Simulation summary

W2Mn3Si (space group P6_3/mmc) was studied in PBE, where its magnetic moment equals 0.70 μB/atom.

Within vdW-DF-cx, GeSc4Te7 (space group P-3m1) ((0001) biaxial strain, ε_∥ = +1.6%, ε_⊥ = 0) is found to have a hole mass (harmonic mean over directions) of 0.456 m_e, an energy relative to the unstrained cell of 4.584 meV/atom and a mean in-plane stress, positive in tension of 1.409 GPa.